First-principles data

- one additional C atom incorporated in an amorphous Ti42Si8N50 matrix, in one cell, at the highest saddle of the easiest endless path, with nearby atoms N 1.86, Ti 1.98, Ti 2.00, Ti 2.10, Ti 2.50 Å away: r²SCAN (remark: a learned potential made the glass) imaginary vibrational frequency of C in the fixed host (lowest of three modes) 292 cm⁻¹, vibrational frequency of C in the fixed host (middle of three modes) 492 cm⁻¹, vibrational frequency of C in the fixed host (highest of three modes) 688 cm⁻¹